First-principles data

Crystal & Space group & System & Functional & Remark & Result \\
\hline
tetragonal SrSiAs$_2$ & I-42d, No. 122 & (110) surface plane, 12.6 Å film & DFT-HSE06 & - & surface energy σ 0.53 J m⁻² \\
tetragonal NiPtCu$_6$ & P4/mmm, No. 123 & - & DFT-PBEsol & - & electronic DOS in a window of about ±0.4 eV centered on the Fermi energy 0.624 states/eV per atom; excess enthalpy over a mechanical mixture of Pm-3m PtCu$_3$ and Pm-3m NiCu$_3$ 8.099 meV per atom \\
triclinic K$_2$MnHgCl$_6$ & P-1, No. 2 & (110) surface plane, 14.4 Å film & DFT-HSE06 & not the ground state & mean nearest-neighbor separation 2.500 Å; slab thickness d between the centres of the outermost atoms 16.38 Å; closest atom–atom distance 2.304 Å \\
tetragonal Y$_2$SiSe & I4$_1$/amd, No. 141 & (110) surface plane, 8.1 Å film & DFT-HSE06 & - & workfunction 3.75 eV \\
TiTa3RuCo7 & R3m & Fe substituting for Ru, 1 in 4 & DFT-r2SCAN & doubtful & ΔE$_{sub}$ 0.41 eV \\
tetragonal NiPdCu$_4$Zn$_6$ & I4/mmm, No. 139 & - & DFT-r2SCAN & - & volume 12.6 Å^3/atom \\
orthorhombic ZrTaN$_3$ & Pnma, No. 62 & (100) surface plane, 11.4 Å film & DFT-PBEsol & - & ionization potential 5.56 eV \\
Ge4SSe3 & Pc & neutral Ge vacancy (site 4 of 4), 32-atom cell, from the pure elements & r2SCAN+rVV10 & - & E$_{form}$ 1.27 eV \\
hexagonal Ti$_2$Ge & P-62m, No. 189 & (10-10) surface plane, 17.9 Å film & DFT-PBEsol & - & electronic DOS in a window of about ±0.2 eV centered on the Fermi energy 0.882 states/eV per atom \\
rhombohedral Cd$_6$HgSe$_7$ & R3m, No. 160 & - & DFT-HSE06 & - & computed largest energy gap near the Fermi level 1.044 eV; computed E$_{LUMO}$ − E$_{HOMO}$ 1.044 eV \\
ZnGa4Al5 & P2/m & (110) surface, 8.1 Å film & HSEsol & - & computed band-gap energy 0.00 eV \\
tetragonal MoNi$_{14}$Ga & P4/mmm, No. 123 & - & OFR2 & - & electronic DOS in a window of about ±0.4 eV centered on the Fermi energy 1.234 states/eV per atom; spin polarisation of the electronic states near the Fermi level -42.29 %; maximum spin magnetic moment on a single atom 0.761 μB \\
monoclinic TlZnCl$_3$ & C2/m, No. 12 & (001) surface plane, 4.9 Å film & DFT-r2SCAN & - & ionization potential 7.43 eV \\
CaLaNi4Ge2 & P-6m2 & (11-20) surface, 8.1 Å film & HSEsol & doubtful & electronic DOS in a window of about ±0.2 eV centered on the Fermi energy 0.526 states/eV per atom \\
triclinic CuNb$_2$O$_6$ & P-1, No. 2 & Au$_{\mathrm{Cu}}$ defect, 1 in 4 & DFT-r2SCAN & not the ground state; doubtful: two programs disagree under PBEsol & total spin magnetic moment of the cell 2 μB \\
trigonal PbRuTeO$_6$ & P312, No. 149 & neutral Pb$_{\mathrm{i}}$ defect, 27-atom cell, from the pure elements & DFT-HSE06 & doubtful: it includes the strain energy of another functional's geometry & E$_{form}$ 1.25 eV \\